First-principles data

CuPPt5 in P4/mmm / r2SCAN-L / N(E) within ~0.2 eV of EF 0.750 states/eV per atom
AgF6Ti in Fm-3m, on the lattice of HfAgF6 / PBEsol / N(E) within ~0.2 eV of EF 0.695 states/eV per atom
ordered NiSi0.5Ge0.5 in Fm-3m, at 12 GPa / r2SCAN / N(E) within ~0.2 eV of EF 0.304 states/eV per atom / avg. Fermi velocity vF 6.885 10⁵ m/s
CsF6Mn in R-3m / PBEsol (remark: doubtful: the average over energy may be far from the value at the Fermi level itself, and can even change the other way) / N(E) within ~0.2 eV of EF 0.943 states/eV per atom